Relaxed structures from a DFT study of the reaction Al-N-H* + Ti(NMe2)4 → Al-N-Ti(NMe2)3* + HNMe2 (next cycle's ligand exchange; following N-H* + AlMe3 → N-AlMe2* + CH4 and then N-AlMe2* + NH3 → N-AlMe(NH2)* + CH4 and then N-AlMe(NH2)* + NH3 → N-Al(NH2)2* + CH4; the grafted Al is bonded to one N and two NH2 of the surface) on β-Si3N4(0001) with 6.0 NH2 and 6.0 NH per nm²

They can include metastable forms, forms that only their symmetry keeps from distorting, and reference structures, such as a clean host or a free molecule. Many lattices were held, and may come from another functional. Learned potentials proposed many of the starting structures, and made any amorphous part.

A slab (1 Al, 8 C, 72 H, 75 N, 45 Si and 1 Ti atoms), relaxed in r2SCAN+rVV10 with the first 60 atoms held:
202
Lattice="13.1581 0 0 -6.5791 11.3953 0 0 0 30" pbc="T T F"
H 10.907 0.976 6
H 6.859 1.361 6
H 1.971 1.461 6
H 4.328 4.775 6
H 0.28 5.159 6
H 8.55 5.26 6
H -2.251 8.573 6
H 6.859 8.958 6
H 1.971 9.058 6
H 4.546 1.866 6.36
H -0.657 2.727 6.36
H 9.268 3.005 6.359
H -2.033 5.664 6.36
H 5.922 6.525 6.36
H 2.69 6.803 6.359
H 4.546 9.463 6.36
H -0.657 10.323 6.36
H -3.89 10.602 6.359
N 8.772 0 7.197
Si 10.487 0.212 7.197
Si 7.731 1.378 7.197
Si 1.52 2.207 7.197
N -0.203 2.392 7.197
N 4.609 2.426 7.197
N 8.752 2.779 7.197
N 2.193 3.798 7.197
Si 3.908 4.011 7.197
Si 1.152 5.177 7.197
Si 8.099 6.006 7.197
N -1.97 6.225 7.197
N 6.376 6.19 7.197
N 2.173 6.577 7.197
N -4.386 7.597 7.197
Si -2.672 7.809 7.197
Si 7.731 8.975 7.197
Si 1.52 9.804 7.197
N -0.203 9.989 7.197
N 4.609 10.023 7.197
N -4.406 10.375 7.197
N 4.386 0 8.649
N 10.985 1.02 8.649
N 1.97 1.372 8.649
N 6.782 1.406 8.649
Si 5.059 1.591 8.649
Si -1.152 2.42 8.649
Si 9.251 3.586 8.649
N -2.193 3.798 8.649
N 4.406 4.818 8.649
N 0.203 5.205 8.649
N 8.549 5.171 8.649
Si -1.52 5.39 8.649
Si 5.427 6.218 8.649
Si 2.672 7.384 8.649
N 4.386 7.597 8.649
N -2.173 8.617 8.649
N 1.97 8.969 8.649
N 6.782 9.003 8.649
Si 5.059 9.188 8.649
Si -1.152 10.017 8.649
Si -3.908 11.183 8.649
N 8.774 0.002 10.118
Si 10.497 0.201 10.095
Si 7.743 1.393 10.095
Si 1.508 2.207 10.101
N -0.215 2.401 10.089
N 4.611 2.405 10.09
N 8.757 2.8 10.096
N 2.191 3.798 10.124
Si 3.912 3.996 10.106
Si 1.157 5.186 10.103
Si 8.086 6.011 10.101
N -1.96 6.214 10.097
N 6.36 6.193 10.097
N 2.181 6.589 10.095
N -4.388 7.604 10.135
Si -2.665 7.798 10.105
Si 7.73 8.99 10.102
Si 1.511 9.81 10.091
N -0.216 9.975 10.099
N 4.613 10.008 10.103
N -4.401 10.388 10.097
N 10.992 1.018 11.53
N 6.794 1.408 11.539
Si 5.076 1.557 11.535
Si -1.159 2.417 11.549
Si 2.676 7.399 11.546
N 1.976 8.98 11.541
N 1.959 1.372 11.553
Si 9.244 3.616 11.555
N -2.192 3.806 11.65
N 4.407 4.792 11.564
N 0.222 5.238 11.564
N 8.537 5.194 11.559
Si -1.501 5.393 11.563
Si 5.408 6.201 11.553
N -2.166 8.587 11.57
N 6.779 9.018 11.556
Si 5.051 9.212 11.597
Si -1.145 9.981 11.571
Si -3.911 11.193 11.56
N 4.386 7.6 11.651
N -2.185 11.363 11.651
N -0.137 2.436 12.921
N 4.564 2.397 12.909
N 8.725 2.762 12.939
N 6.417 6.22 12.927
Si 10.502 0.237 12.996
Si 7.715 1.386 13.003
Si 1.556 2.221 13.013
Si 3.93 3.967 13.035
Si 1.165 5.165 13.021
Si 8.101 6.006 13.029
N -2.026 6.248 12.951
N 2.189 6.542 12.952
Si -2.692 7.819 13.031
Si 7.711 8.957 12.996
Si 1.591 9.852 12.975
N -0.118 9.984 12.961
N 4.553 10.047 12.998
N -4.424 10.324 12.951
N 8.787 0.042 13.142
N 2.213 3.811 13.15
N 8.752 7.601 13.202
H 4.165 1.771 13.607
H 9.51 2.664 13.589
H -0.465 3.13 13.595
H -2.432 5.606 13.632
H 2.949 6.555 13.634
H -3.655 10.257 13.622
H -0.442 10.7 13.618
H 5.911 6.56 13.74
N 10.89 1.239 14.341
N 6.72 1.254 14.405
N 2.124 1.419 14.425
N 0.171 5.087 14.431
N 8.637 5.182 14.444
N -2.255 8.736 14.427
N 2.249 9.048 14.415
H 11.848 1.527 14.478
N 4.524 4.52 14.542
H 1.911 8.087 14.46
H -1.273 8.953 14.541
N 6.671 9.058 14.451
H 1.875 0.465 14.63
H 6.029 1.967 14.594
H 8.361 4.218 14.567
H 5.537 4.451 14.576
H -0.502 5.825 14.585
Al 4.332 9.118 14.609
H 6.663 10.038 14.733
H 4.299 5.474 14.825
H 7.223 0.991 15.242
H 10.379 1.113 15.211
H 2.277 1.985 15.246
N 4.38 7.372 15.223
H 7.124 8.553 15.212
H 0.662 4.841 15.28
H 8.611 5.703 15.31
H -2.664 8.418 15.296
H 1.941 9.534 15.278
H 3.595 7.146 15.829
H 5.207 7.113 15.754
H 4.801 11.113 15.935
H 9.192 2.778 16.04
H -0.379 10.141 16.218
N 4.453 10.189 16.178
H 0.91 7.916 16.536
H 11.718 2.361 16.672
H 5.189 9.781 16.751
C 9.042 2.357 17.048
H 8.017 1.979 17.112
H 6.728 0.091 17.245
N 1.471 9.851 17.221
C 0.13 10.397 17.163
N 9.992 1.309 17.339
H 2.439 7.996 17.438
C 1.429 8.412 17.376
C 11.321 1.84 17.562
H 12.019 1.037 17.823
H 9.122 3.199 17.756
H 4.539 8.198 17.836
Ti 3.001 10.879 17.93
H -0.499 10.019 17.986
H 0.891 8.112 18.292
H 11.335 2.572 18.387
H 5.989 8.726 18.716
C 4.887 8.627 18.779
N 4.235 9.88 19.079
N 8.57 0.196 19.45
H 9.347 2.14 19.599
H 4.692 7.88 19.567
H 1.165 9.687 19.803
C 8.662 1.47 20.117
H 7.679 1.97 20.191
C 1.228 10.673 20.268
C 4.635 10.325 20.398
H 0.201 11.036 20.443
H 5.729 10.453 20.463
H 4.172 11.28 20.647
H 9.025 1.358 21.154
H 4.357 9.594 21.177
H 1.691 10.542 21.261

A slab (1 Al, 8 C, 72 H, 75 N, 45 Si and 1 Ti atoms), relaxed in r2SCAN+rVV10 with the first 60 atoms held:
202
Lattice="13.1581 0 0 -6.5791 11.3953 0 0 0 30" pbc="T T F"
H 10.907 0.976 6
H 6.859 1.361 6
H 1.971 1.461 6
H 4.328 4.775 6
H 0.28 5.159 6
H 8.55 5.26 6
H -2.251 8.573 6
H 6.859 8.958 6
H 1.971 9.058 6
H 4.546 1.866 6.36
H -0.657 2.727 6.36
H 9.268 3.005 6.359
H -2.033 5.664 6.36
H 5.922 6.525 6.36
H 2.69 6.803 6.359
H 4.546 9.463 6.36
H -0.657 10.323 6.36
H -3.89 10.602 6.359
N 8.772 0 7.197
Si 10.487 0.212 7.197
Si 7.731 1.378 7.197
Si 1.52 2.207 7.197
N -0.203 2.392 7.197
N 4.609 2.426 7.197
N 8.752 2.779 7.197
N 2.193 3.798 7.197
Si 3.908 4.011 7.197
Si 1.152 5.177 7.197
Si 8.099 6.006 7.197
N -1.97 6.225 7.197
N 6.376 6.19 7.197
N 2.173 6.577 7.197
N -4.386 7.597 7.197
Si -2.672 7.809 7.197
Si 7.731 8.975 7.197
Si 1.52 9.804 7.197
N -0.203 9.989 7.197
N 4.609 10.023 7.197
N -4.406 10.375 7.197
N 4.386 0 8.649
N 10.985 1.02 8.649
N 1.97 1.372 8.649
N 6.782 1.406 8.649
Si 5.059 1.591 8.649
Si -1.152 2.42 8.649
Si 9.251 3.586 8.649
N -2.193 3.798 8.649
N 4.406 4.818 8.649
N 0.203 5.205 8.649
N 8.549 5.171 8.649
Si -1.52 5.39 8.649
Si 5.427 6.218 8.649
Si 2.672 7.384 8.649
N 4.386 7.597 8.649
N -2.173 8.617 8.649
N 1.97 8.969 8.649
N 6.782 9.003 8.649
Si 5.059 9.188 8.649
Si -1.152 10.017 8.649
Si -3.908 11.183 8.649
N 8.773 0.003 10.118
Si 10.495 0.202 10.095
Si 7.741 1.393 10.098
Si 1.508 2.207 10.1
N -0.214 2.401 10.089
N 4.611 2.405 10.092
N 8.756 2.8 10.096
N 2.192 3.797 10.125
Si 3.913 3.997 10.105
Si 1.159 5.187 10.102
Si 8.086 6.01 10.101
N -1.959 6.214 10.097
N 6.361 6.192 10.097
N 2.183 6.589 10.096
N -4.386 7.602 10.134
Si -2.664 7.798 10.104
Si 7.731 8.988 10.1
Si 1.51 9.81 10.091
N -0.217 9.978 10.099
N 4.613 10.01 10.102
N -4.402 10.388 10.098
N 10.989 1.022 11.53
N 6.791 1.409 11.544
Si 5.072 1.561 11.541
Si -1.16 2.417 11.548
Si 2.678 7.399 11.549
N 1.976 8.979 11.539
N 1.957 1.372 11.553
Si 9.247 3.612 11.557
N -2.19 3.808 11.648
N 4.407 4.794 11.559
N 0.224 5.236 11.563
N 8.539 5.191 11.557
Si -1.498 5.393 11.562
Si 5.409 6.204 11.552
N 4.388 7.601 11.65
N -2.167 8.591 11.568
N 6.78 9.012 11.551
Si 5.052 9.213 11.595
Si -1.148 9.986 11.57
Si -3.916 11.192 11.563
N -2.191 11.367 11.656
N -0.143 2.436 12.922
N 4.562 2.405 12.917
N 8.733 2.758 12.941
N 6.424 6.225 12.926
Si 10.506 0.235 12.996
Si 7.722 1.384 13.005
Si 1.55 2.223 13.011
Si 3.926 3.978 13.031
Si 1.165 5.169 13.022
Si 8.108 6.002 13.026
N -2.017 6.25 12.95
N 2.185 6.547 12.954
Si -2.686 7.819 13.028
Si 7.711 8.945 12.989
Si 1.588 9.848 12.973
N -0.121 9.988 12.956
N 4.565 10.05 12.996
N -4.434 10.321 12.955
N 8.788 0.036 13.134
N 2.21 3.812 13.155
N 8.76 7.596 13.194
H 4.146 1.781 13.608
H 9.516 2.649 13.595
H -0.477 3.123 13.6
H -2.429 5.609 13.629
H -3.662 10.249 13.622
H -0.444 10.698 13.619
H 2.92 6.595 13.662
H 5.919 6.554 13.744
N 10.871 1.247 14.352
N 6.733 1.268 14.42
N 2.12 1.405 14.417
N 0.17 5.086 14.431
N 8.657 5.185 14.44
N -2.258 8.738 14.428
N 6.666 9.007 14.447
N 2.235 9.054 14.422
H 11.845 1.48 14.494
N 4.526 4.569 14.519
H 1.865 8.113 14.54
H 1.843 0.452 14.59
H 6.028 1.978 14.568
H 8.41 4.215 14.574
H 5.537 4.48 14.554
H -0.498 5.83 14.583
H -1.28 8.964 14.553
Al 4.445 9.143 14.629
H 4.316 5.537 14.786
H 6.731 9.947 14.836
H 10.456 0.879 15.201
H 7.061 8.397 15.162
H 1.989 9.613 15.238
H 7.252 1.082 15.269
H 2.177 1.959 15.26
H 0.673 4.857 15.279
H 8.661 5.711 15.302
N 4.339 7.398 15.259
H -2.679 8.419 15.291
H 5.133 7.117 15.831
H 3.547 7.256 15.886
N 4.449 10.254 16.112
H 5.047 11.065 16.206
H 6.526 5.496 16.548
H 3.128 4.371 16.631
H 0.793 7.064 16.686
H 4.488 9.759 16.997
H 3.45 2.704 17.073
H 1.772 3.308 17.084
C 2.818 3.573 17.321
H 5.619 4.158 17.261
H 2.345 8.916 17.428
C 6.178 5.064 17.505
H 0.789 5.557 17.631
H 6.322 7.786 17.612
C 0.926 6.639 17.697
H 7.081 4.776 18.07
N 5.363 5.995 18.249
N 2.222 6.959 18.248
H 0.111 7.044 18.321
C 2.4 8.386 18.391
C 6.075 7.22 18.53
N 2.965 3.966 18.705
H 3.376 8.618 18.833
Ti 3.565 5.748 18.918
H 1.631 8.824 19.05
H 7.026 7.021 19.054
H 5.484 7.882 19.172
H 3.235 2.033 19.503
H 1.561 2.612 19.507
C 2.608 2.928 19.639
H 2.732 3.284 20.663
N 3.661 6.094 20.794
H 5.618 5.356 20.954
H 1.749 6.933 20.98
C 4.832 5.778 21.585
C 2.612 6.681 21.599
H 5.236 6.674 22.085
H 2.956 7.598 22.105
H 4.598 5.046 22.375
H 2.275 5.988 22.388

A slab (1 Al, 6 C, 65 H, 74 N, 45 Si and 1 Ti atoms), relaxed in r2SCAN+rVV10 with the first 60 atoms held:
192
Lattice="13.1581 0 0 -6.5791 11.3953 0 0 0 30" pbc="T T F"
H 10.907 0.976 6
H 6.859 1.361 6
H 1.971 1.461 6
H 4.328 4.775 6
H 0.28 5.159 6
H 8.55 5.26 6
H -2.251 8.573 6
H 6.859 8.958 6
H 1.971 9.058 6
H 4.546 1.866 6.36
H -0.657 2.727 6.36
H 9.268 3.005 6.359
H -2.033 5.664 6.36
H 5.922 6.525 6.36
H 2.69 6.803 6.359
H 4.546 9.463 6.36
H -0.657 10.323 6.36
H -3.89 10.602 6.359
N 8.772 0 7.197
Si 10.487 0.212 7.197
Si 7.731 1.378 7.197
Si 1.52 2.207 7.197
N -0.203 2.392 7.197
N 4.609 2.426 7.197
N 8.752 2.779 7.197
N 2.193 3.798 7.197
Si 3.908 4.011 7.197
Si 1.152 5.177 7.197
Si 8.099 6.006 7.197
N -1.97 6.225 7.197
N 6.376 6.19 7.197
N 2.173 6.577 7.197
N -4.386 7.597 7.197
Si -2.672 7.809 7.197
Si 7.731 8.975 7.197
Si 1.52 9.804 7.197
N -0.203 9.989 7.197
N 4.609 10.023 7.197
N -4.406 10.375 7.197
N 4.386 0 8.649
N 10.985 1.02 8.649
N 1.97 1.372 8.649
N 6.782 1.406 8.649
Si 5.059 1.591 8.649
Si -1.152 2.42 8.649
Si 9.251 3.586 8.649
N -2.193 3.798 8.649
N 4.406 4.818 8.649
N 0.203 5.205 8.649
N 8.549 5.171 8.649
Si -1.52 5.39 8.649
Si 5.427 6.218 8.649
Si 2.672 7.384 8.649
N 4.386 7.597 8.649
N -2.173 8.617 8.649
N 1.97 8.969 8.649
N 6.782 9.003 8.649
Si 5.059 9.188 8.649
Si -1.152 10.017 8.649
Si -3.908 11.183 8.649
N 8.771 0.003 10.12
Si 10.492 0.205 10.096
Si 7.741 1.394 10.099
Si 1.507 2.206 10.102
N -0.215 2.401 10.089
N 4.611 2.405 10.089
N 8.756 2.801 10.097
N 2.194 3.797 10.133
Si 3.915 3.995 10.102
Si 1.157 5.188 10.105
Si 8.085 6.009 10.104
N -1.958 6.214 10.097
N 6.359 6.192 10.1
N 2.183 6.589 10.096
N -4.387 7.6 10.132
Si -2.665 7.797 10.104
Si 7.732 8.986 10.099
Si 1.509 9.808 10.095
N -0.218 9.977 10.099
N 4.61 10.012 10.092
N -4.404 10.388 10.095
N 10.985 1.025 11.532
N 6.792 1.415 11.546
Si 5.074 1.552 11.533
Si -1.163 2.42 11.547
N 1.966 8.979 11.546
N 6.779 9.012 11.548
N 1.953 1.369 11.557
Si 9.245 3.614 11.559
N -2.193 3.81 11.647
N 4.416 4.791 11.563
N 0.222 5.231 11.566
N 8.53 5.189 11.563
Si -1.501 5.395 11.564
Si 5.412 6.208 11.56
Si 2.671 7.401 11.552
N -2.172 8.588 11.568
Si 5.051 9.214 11.576
Si -1.15 9.981 11.569
Si -3.915 11.189 11.559
N -2.191 11.362 11.645
N 4.385 7.601 11.654
N -0.146 2.443 12.921
N 4.539 2.392 12.9
N 8.737 2.757 12.944
N 6.413 6.216 12.944
N -2.028 6.253 12.948
N 2.186 6.531 12.947
Si 10.5 0.229 12.995
Si 7.72 1.387 13.01
Si 1.544 2.215 13.017
Si 3.916 3.968 13.005
Si 1.157 5.166 13.029
Si 8.103 6.003 13.035
Si -2.697 7.821 13.033
Si 7.704 8.956 12.995
Si 1.579 9.851 12.988
N -0.129 9.992 12.956
N 4.545 10.047 12.958
N -4.425 10.322 12.951
N 8.783 0.041 13.148
N 2.208 3.804 13.184
N 8.746 7.602 13.195
H 4.134 1.767 13.596
H 9.515 2.659 13.604
H -0.482 3.128 13.6
H -2.434 5.613 13.633
H -3.648 10.235 13.612
H -0.465 10.689 13.626
H 2.913 6.547 13.664
H 5.952 6.629 13.754
N 10.914 1.21 14.362
N 6.716 1.284 14.413
N 2.104 1.393 14.428
N 0.154 5.092 14.431
N 8.655 5.191 14.449
N -2.273 8.739 14.432
N 2.244 9.043 14.4
N 6.644 9.082 14.43
H 11.895 1.437 14.461
N 4.498 4.677 14.465
H 1.985 8.061 14.456
Al 4.429 9.053 14.529
H 1.865 0.422 14.559
H 6.021 2.005 14.551
H 8.406 4.22 14.577
H 5.504 4.663 14.587
H -0.515 5.837 14.573
H -1.295 8.944 14.584
H 6.73 10.042 14.763
H 4.397 6.422 14.973
H 10.554 0.833 15.23
H 6.953 8.481 15.193
H 7.215 1.084 15.271
H 2.066 1.92 15.29
H 4.042 4.325 15.299
H 0.632 4.856 15.291
H 8.602 5.719 15.31
N 4.369 7.394 15.295
H -2.727 8.444 15.287
H 1.983 9.453 15.301
N 4.486 9.947 16.193
H 5.291 10.511 16.441
H 2.557 5.472 16.491
H 3.654 10.423 16.523
H 1.167 7.306 16.63
H 7.877 7.61 16.937
H 6.675 6.296 17.077
Ti 4.271 7.829 17.126
H 3.441 4.124 17.257
C 2.991 5.123 17.433
C 7.091 7.17 17.59
C 1.254 7.895 17.55
H 0.364 8.549 17.606
N 2.472 8.67 17.552
N 3.97 6.06 17.926
N 6.049 8.116 17.905
H 7.316 9.819 17.914
H 2.164 4.957 18.146
H 1.181 7.191 18.401
H 7.616 6.812 18.493
C 6.582 9.284 18.552
C 2.555 9.456 18.765
H 3.485 10.039 18.791
H 5.788 9.992 18.806
H 1.722 10.177 18.849
H 5.084 4.586 18.963
C 4.573 5.551 19.138
H 5.304 6.262 19.527
H 7.111 9.034 19.487
H 2.529 8.84 19.685
H 3.82 5.369 19.923

A slab (1 Al, 6 C, 65 H, 74 N, 45 Si and 1 Ti atoms), relaxed in r2SCAN+rVV10 with the first 60 atoms held:
192
Lattice="13.1581 0 0 -6.5791 11.3953 0 0 0 30" pbc="T T F"
H 10.907 0.976 6
H 6.859 1.361 6
H 1.971 1.461 6
H 4.328 4.775 6
H 0.28 5.159 6
H 8.55 5.26 6
H -2.251 8.573 6
H 6.859 8.958 6
H 1.971 9.058 6
H 4.546 1.866 6.36
H -0.657 2.727 6.36
H 9.268 3.005 6.359
H -2.033 5.664 6.36
H 5.922 6.525 6.36
H 2.69 6.803 6.359
H 4.546 9.463 6.36
H -0.657 10.323 6.36
H -3.89 10.602 6.359
N 8.772 0 7.197
Si 10.487 0.212 7.197
Si 7.731 1.378 7.197
Si 1.52 2.207 7.197
N -0.203 2.392 7.197
N 4.609 2.426 7.197
N 8.752 2.779 7.197
N 2.193 3.798 7.197
Si 3.908 4.011 7.197
Si 1.152 5.177 7.197
Si 8.099 6.006 7.197
N -1.97 6.225 7.197
N 6.376 6.19 7.197
N 2.173 6.577 7.197
N -4.386 7.597 7.197
Si -2.672 7.809 7.197
Si 7.731 8.975 7.197
Si 1.52 9.804 7.197
N -0.203 9.989 7.197
N 4.609 10.023 7.197
N -4.406 10.375 7.197
N 4.386 0 8.649
N 10.985 1.02 8.649
N 1.97 1.372 8.649
N 6.782 1.406 8.649
Si 5.059 1.591 8.649
Si -1.152 2.42 8.649
Si 9.251 3.586 8.649
N -2.193 3.798 8.649
N 4.406 4.818 8.649
N 0.203 5.205 8.649
N 8.549 5.171 8.649
Si -1.52 5.39 8.649
Si 5.427 6.218 8.649
Si 2.672 7.384 8.649
N 4.386 7.597 8.649
N -2.173 8.617 8.649
N 1.97 8.969 8.649
N 6.782 9.003 8.649
Si 5.059 9.188 8.649
Si -1.152 10.017 8.649
Si -3.908 11.183 8.649
N 8.773 0.003 10.12
Si 10.495 0.204 10.098
Si 7.743 1.395 10.098
Si 1.506 2.207 10.102
N -0.216 2.4 10.09
N 4.612 2.406 10.088
N 8.757 2.801 10.097
N 2.193 3.797 10.132
Si 3.915 3.996 10.104
Si 1.157 5.187 10.104
Si 8.084 6.009 10.103
N -1.96 6.214 10.096
N 6.358 6.19 10.101
N 2.183 6.587 10.095
N -4.389 7.601 10.135
Si -2.667 7.797 10.103
Si 7.731 8.988 10.101
Si 1.51 9.809 10.091
N -0.216 9.976 10.097
N 4.611 10.011 10.096
N -4.403 10.388 10.095
N 10.989 1.019 11.539
N 6.795 1.414 11.545
Si 5.076 1.555 11.531
Si -1.162 2.418 11.55
N 1.971 8.977 11.539
N 1.953 1.371 11.556
Si 9.247 3.615 11.559
N -2.191 3.81 11.647
N 4.415 4.788 11.567
N 0.221 5.232 11.564
N 8.531 5.19 11.562
Si -1.501 5.395 11.562
Si 5.412 6.203 11.563
Si 2.673 7.397 11.551
N 4.387 7.596 11.647
N -2.173 8.59 11.567
N 6.779 9.017 11.553
Si 5.049 9.208 11.582
Si -1.15 9.982 11.565
Si -3.911 11.194 11.554
N -2.187 11.365 11.639
N -0.147 2.441 12.926
N 4.542 2.393 12.897
N 8.746 2.75 12.942
N 6.415 6.215 12.946
N -2.03 6.255 12.946
N 2.176 6.544 12.95
N -4.413 10.326 12.945
Si 10.502 0.219 13.001
Si 7.723 1.385 13.008
Si 1.544 2.217 13.017
Si 3.914 3.966 13.014
Si 1.156 5.171 13.028
Si 8.104 6.006 13.033
Si -2.699 7.824 13.03
Si 7.709 8.969 12.997
Si 1.58 9.847 12.972
N -0.128 9.991 12.951
N 4.536 10.031 12.972
N 8.783 0.036 13.147
N 2.205 3.808 13.178
N 8.743 7.607 13.204
H 4.143 1.768 13.598
H 9.521 2.655 13.605
H -0.476 3.133 13.602
H -2.443 5.613 13.625
H -3.637 10.243 13.607
H -0.457 10.693 13.619
H 2.894 6.58 13.676
H 5.951 6.633 13.754
N 10.925 1.177 14.381
N 6.719 1.29 14.414
N 2.112 1.398 14.425
N 0.154 5.093 14.43
N 8.676 5.18 14.431
N -2.272 8.743 14.428
N 2.225 9.069 14.421
N 6.662 9.138 14.438
H 11.904 1.426 14.451
H 6.021 2.013 14.534
N 4.48 4.662 14.472
H 1.946 8.099 14.544
H 1.873 0.429 14.566
H 8.426 4.21 14.562
H -0.521 5.834 14.562
H -1.294 8.952 14.575
Al 4.45 9.055 14.564
H 5.476 4.662 14.65
H 6.725 10.118 14.715
H 4.389 6.424 14.892
N 4.411 7.383 15.241
H 7.021 8.588 15.216
H 1.893 9.583 15.234
H 10.614 0.762 15.251
H 7.23 1.135 15.274
H 2.093 1.932 15.284
H 3.962 4.492 15.323
H 0.65 4.888 15.288
H 8.684 5.699 15.297
H -2.725 8.448 15.284
H 7.093 6.74 16.279
N 4.473 9.821 16.277
H 2.5 4.345 16.693
H 5.338 10.176 16.672
H 3.735 10.384 16.679
H 1.926 5.97 17.147
Ti 4.358 7.55 17.148
H 8.089 7.975 17.111
H 1.959 9.753 17.149
H 4.859 3.743 17.298
C 7.337 7.173 17.255
C 2.611 5.166 17.436
N 3.962 5.656 17.528
H 7.841 6.388 17.849
N 6.14 7.65 17.894
C 4.858 4.621 17.975
H 5.882 4.996 18.035
C 1.88 9.246 18.115
H 0.876 8.784 18.152
N 2.928 8.28 18.303
H 2.255 4.746 18.395
H 1.889 10.03 18.893
H 4.58 4.233 18.973
C 6.403 8.144 19.227
H 7.131 8.974 19.216
C 2.754 7.643 19.595
H 1.776 7.138 19.681
H 5.484 8.516 19.688
H 3.53 6.894 19.77
H 6.821 7.36 19.881
H 2.802 8.381 20.415

A slab (1 Al, 6 C, 65 H, 74 N, 45 Si and 1 Ti atoms), relaxed in r2SCAN+rVV10 with the first 60 atoms held:
192
Lattice="13.1581 0 0 -6.5791 11.3953 0 0 0 30" pbc="T T F"
H 10.907 0.976 6
H 6.859 1.361 6
H 1.971 1.461 6
H 4.328 4.775 6
H 0.28 5.159 6
H 8.55 5.26 6
H -2.251 8.573 6
H 6.859 8.958 6
H 1.971 9.058 6
H 4.546 1.866 6.36
H -0.657 2.727 6.36
H 9.268 3.005 6.359
H -2.033 5.664 6.36
H 5.922 6.525 6.36
H 2.69 6.803 6.359
H 4.546 9.463 6.36
H -0.657 10.323 6.36
H -3.89 10.602 6.359
N 8.772 0 7.197
Si 10.487 0.212 7.197
Si 7.731 1.378 7.197
Si 1.52 2.207 7.197
N -0.203 2.392 7.197
N 4.609 2.426 7.197
N 8.752 2.779 7.197
N 2.193 3.798 7.197
Si 3.908 4.011 7.197
Si 1.152 5.177 7.197
Si 8.099 6.006 7.197
N -1.97 6.225 7.197
N 6.376 6.19 7.197
N 2.173 6.577 7.197
N -4.386 7.597 7.197
Si -2.672 7.809 7.197
Si 7.731 8.975 7.197
Si 1.52 9.804 7.197
N -0.203 9.989 7.197
N 4.609 10.023 7.197
N -4.406 10.375 7.197
N 4.386 0 8.649
N 10.985 1.02 8.649
N 1.97 1.372 8.649
N 6.782 1.406 8.649
Si 5.059 1.591 8.649
Si -1.152 2.42 8.649
Si 9.251 3.586 8.649
N -2.193 3.798 8.649
N 4.406 4.818 8.649
N 0.203 5.205 8.649
N 8.549 5.171 8.649
Si -1.52 5.39 8.649
Si 5.427 6.218 8.649
Si 2.672 7.384 8.649
N 4.386 7.597 8.649
N -2.173 8.617 8.649
N 1.97 8.969 8.649
N 6.782 9.003 8.649
Si 5.059 9.188 8.649
Si -1.152 10.017 8.649
Si -3.908 11.183 8.649
N 8.771 0.001 10.119
Si 10.493 0.202 10.095
Si 7.742 1.393 10.099
Si 1.506 2.206 10.101
N -0.216 2.401 10.09
N 4.613 2.407 10.093
N 8.754 2.801 10.097
N 2.192 3.797 10.131
Si 3.912 3.995 10.101
Si 1.156 5.187 10.103
Si 8.086 6.009 10.104
N -1.962 6.215 10.095
N 6.36 6.19 10.097
N 2.184 6.586 10.092
N -4.387 7.601 10.134
Si -2.665 7.8 10.105
Si 7.732 8.988 10.102
Si 1.51 9.807 10.093
N -0.216 9.975 10.1
N 4.613 10.01 10.099
N -4.398 10.386 10.095
N 10.978 1.027 11.528
N 6.796 1.413 11.548
Si 5.08 1.563 11.542
Si -1.168 2.419 11.546
Si 2.679 7.395 11.546
N 1.975 8.971 11.539
N 1.957 1.367 11.552
Si 9.24 3.612 11.561
N -2.197 3.809 11.646
N 4.408 4.795 11.561
N 0.215 5.233 11.561
N 8.525 5.188 11.565
Si -1.508 5.393 11.561
Si 5.411 6.205 11.553
N -2.168 8.591 11.57
N 6.784 9.016 11.555
Si 5.056 9.217 11.592
Si -1.141 9.981 11.575
Si -3.901 11.192 11.554
N 4.391 7.601 11.654
N -2.178 11.369 11.652
N -0.155 2.425 12.922
N 4.555 2.412 12.915
N 8.733 2.754 12.946
N 6.405 6.203 12.943
N -2.033 6.251 12.946
N 2.196 6.518 12.941
N -4.4 10.324 12.942
Si 10.504 0.237 12.996
Si 7.724 1.379 13.011
Si 1.535 2.204 13.012
Si 3.899 3.978 13.005
Si 1.148 5.159 13.02
Si 8.1 6.005 13.036
Si -2.698 7.821 13.032
Si 7.718 8.972 12.997
Si 1.599 9.838 12.981
N -0.112 9.977 12.961
N 4.565 10.06 12.978
N 8.788 0.03 13.145
N 2.192 3.793 13.166
N 8.744 7.603 13.197
H 4.146 1.785 13.608
H 9.512 2.662 13.607
H -0.495 3.096 13.612
H -2.442 5.61 13.627
H 2.992 6.418 13.571
H -3.627 10.242 13.607
H -0.441 10.681 13.628
H 5.938 6.688 13.706
N 10.877 1.228 14.367
N 6.724 1.266 14.417
N 2.104 1.382 14.419
N 0.152 5.098 14.427
N 8.656 5.196 14.448
H 1.955 8.029 14.413
N -2.269 8.736 14.431
N 2.278 8.996 14.387
N 6.686 9.115 14.438
H 1.863 0.409 14.537
H 11.855 1.419 14.536
N 4.362 4.762 14.469
H 6.041 1.997 14.565
H 8.401 4.23 14.599
H 5.353 4.867 14.641
H -0.522 5.841 14.554
H -1.291 8.942 14.579
Al 4.46 9.175 14.622
H 6.705 10.087 14.745
H 10.443 0.855 15.205
H 7.059 8.585 15.224
H 7.23 1.058 15.269
H 2.022 1.896 15.286
H 3.902 4.376 15.285
H 0.647 4.903 15.289
H 8.675 5.732 15.305
H -2.726 8.454 15.288
H 2.015 9.456 15.258
H 3.887 6.76 15.352
N 4.547 7.518 15.448
H 5.444 7.066 15.575
N 4.438 10.06 16.219
H 2.132 7.191 16.355
H 4.689 10.997 16.506
H 8.373 8.233 16.889
H 7.258 5.996 17.259
C 2.094 6.944 17.417
H 2.043 5.841 17.502
H 7.513 9.687 17.463
Ti 4.669 8.68 17.554
N 6.454 7.902 17.743
C 7.694 8.628 17.675
H 1.132 7.324 17.809
C 6.661 6.506 18.043
H 5.702 5.985 18.121
N 3.22 7.484 18.13
H 2.988 10.768 18.471
H -4.893 8.571 18.618
H 7.206 6.361 18.991
N 4.77 9.852 19.096
C 3.697 10.798 19.304
H 10.65 0.438 19.39
C 3.106 7.167 19.539
H 3.061 6.076 19.7
H 2.191 7.592 19.99
H 3.962 7.553 20.097
H 6.47 9.108 20.061
C 5.681 9.848 20.212
H 3.138 10.582 20.231
H 6.154 10.834 20.362
H 5.166 9.603 21.158
